Crystal & Symmetry & System & Theory & Remark & Result \\
\hline
Pb2ZrHfO6 & Amm2 & - & MACE-MPA-0 (machine-learned potential) & - & mean atomic volume 14.9 Å3/atom \\
Cs$_{2}$PtAuO$_{6}$ & Fm$\bar{3}$m, #225 & at a pressure of 5 GPa & DFT-PBEsol & - & density of states N(E) averaged over approximately E$_{F}$ ± 0.2 eV 1.101 states/eV per atom \\
Ga2AlN3 & I-4m2 & - & rSCAN & - & directionally averaged hole effective mass (harmonic mean) 0.517 m0 \\
BeCd$_{3}$S$_{2}$Se$_{2}$ & P3m1, #156 & - & DFT-PBEsol & - & lattice parameter along the a axis 4.027 Å; c lattice constant 13.45 Å; density 4.994 g/cc; mean nearest-neighbour (NN) spacing 2.405 Å; distance from sulfur to the closest atom in its first coordination shell 2.072 Å; longest S–neighbour distance in the first coordination sphere 2.511 Å \\
Ba$_{2}$TaSnO$_{6}$ & P4/mmm, #123 & under biaxial strain of +3.6% in the (001) plane & DFT-PBEsol & - & strain along the (001) plane normal -2.028 % \\
In$_{3}$P$_{2}$As & Cc, #9 & ε_[001] = -0.5%, uniaxial & GFN1-xTB (tight binding) & - & mean atomic volume 27.0 Å3/atom \\
Ba$_{3}$HfTi$_{2}$O$_{9}$ & Amm2, #38 & - & DFT-r2SCAN & - & calculated bandgap 2.55 eV \\
MgVAsO6 & Cm & +1.5% uniaxial strain along [001] & DFT (LDA) & doubtful & directionally averaged hole effective mass (harmonic mean) 4.047 m0 \\
Cd2AsCl & P3m1 & +2% uniaxial strain along [0001] & MACE-MPA-0 (machine-learned potential) & doubtful: it relaxed to a cell whose proportions differ from the given one's by over 8%; without LO-TO splitting & highest phonon wavenumber at q = 0 (without LO–TO splitting) 207 cm^-1 \\
CdGe$_{2}$Br$_{6}$ & P$\bar{3}$m1, #164 & - & rVV10 & - & formation enthalpy -0.96 eV per atom \\
WCo$_{2}$Cu & P3m1, #156 & - & MACE-MPA-0 (machine-learned potential) & - & c$_{44}$ 56.17 GPa; polycrystalline Poisson's ratio ν (Hill average) 0.347; polycrystalline longitudinal sound velocity 4.721 km/s; polycrystalline transverse sound velocity 2.285 km/s; Debye temperature (elastic) 327.7 K \\
PbCdSSe & R3m & +3% biaxial strain in the (0001) plane & vdW-DF-C09 & - & mean atomic volume 25.3 Å3/atom \\